Computed values

| Compound | Symmetry | Method | Remark | Result |
|---|---|---|---|---|
| MgZn3STe3 | R3m | DFT-PBEsol | - | c13 31.18 GPa; c33 95.14 GPa; c44 14.86 GPa; Poisson's ratio ν_H in the Hill approximation 0.328; polycrystalline longitudinal sound velocity 3.916 km/s; transverse acoustic velocity v_T in polycrystalline form 1.983 km/s |
| Tl₂MgBr₂Cl₂ | I4/mmm, no. 139 | DFT-PBEsol | - | c13 15.98 GPa; c33 46.76 GPa; c44 4.73 GPa; Poisson's ratio ν_H in the Hill approximation 0.337; polycrystalline longitudinal sound velocity 2.693 km/s; transverse acoustic velocity v_T in polycrystalline form 1.335 km/s |
| TaFeAs | P-62m, no. 189 | DFT-HSE06 | doubtful: it relaxed to a cell whose proportions differ from the given one's by over 8% | c13 109.7 GPa; c33 251.7 GPa; c44 54.75 GPa; maximum atom-resolved spin moment 2.692 μ_B; Poisson's ratio ν_H in the Hill approximation 0.346; polycrystalline longitudinal sound velocity 4.369 km/s |
| ZrHfSnS₆ | P3m1, no. 156 | BEEF-vdW | - | c13 5.14 GPa; c33 19.96 GPa; c44 3.89 GPa; Poisson's ratio ν_H in the Hill approximation 0.240 |
| ZnY₂GeN₄ | I-42m, no. 121 | N12 | - | c13 109.7 GPa; c33 157.8 GPa; c44 37.09 GPa; Poisson's ratio ν_H in the Hill approximation 0.372; polycrystalline longitudinal sound velocity 5.685 km/s; transverse acoustic velocity v_T in polycrystalline form 2.563 km/s |
| Sr₂CoAl | R3m, no. 160 | DFT-HSE06 | - | c13 9.17 GPa; c33 36.56 GPa; c44 4.40 GPa; Poisson's ratio ν_H in the Hill approximation 0.387; polycrystalline longitudinal sound velocity 3.179 km/s; transverse acoustic velocity v_T in polycrystalline form 1.367 km/s |
| ScGa3C3 | P63/mmc | DFT-PBEsol | - | c13 64.72 GPa; c33 269.4 GPa; c44 114.5 GPa; Poisson's ratio ν_H in the Hill approximation 0.193; polycrystalline longitudinal sound velocity 7.604 km/s; transverse acoustic velocity v_T in polycrystalline form 4.690 km/s |
| Co₄PdCu | P-6, no. 174 | DFT-r2SCAN | - | c13 121.2 GPa; c33 351.6 GPa; c44 66.84 GPa; maximum atom-resolved spin moment 2.022 μ_B; μ_orb of the most magnetic element 0.086 μ_B; Poisson's ratio ν_H in the Hill approximation 0.373 |
| WOs₂Ni | P4/mmm, no. 123 | DFT-PBEsol | - | c13 280.8 GPa; c33 512.2 GPa; c44 229.4 GPa; Poisson's ratio ν_H in the Hill approximation 0.276; polycrystalline longitudinal sound velocity 5.605 km/s; transverse acoustic velocity v_T in polycrystalline form 3.117 km/s |
| PtAl | P63/mmc | DFT-r2SCAN | - | c13 105.9 GPa; c33 391.7 GPa; c44 83.86 GPa; Poisson's ratio ν_H in the Hill approximation 0.383 |
| BaCo3Cu2 | P6/mmm | HSEsol | - | c13 45.66 GPa; c33 152.8 GPa; c44 31.97 GPa; maximum atom-resolved spin moment 1.876 μ_B; Poisson's ratio ν_H in the Hill approximation 0.314; polycrystalline longitudinal sound velocity 4.095 km/s |
| Sc2InSe | R-3m | DFT-PBEsol | - | c13 61.30 GPa; c33 119.4 GPa; c44 57.37 GPa; Poisson's ratio ν_H in the Hill approximation 0.284; polycrystalline longitudinal sound velocity 4.839 km/s; transverse acoustic velocity v_T in polycrystalline form 2.659 km/s |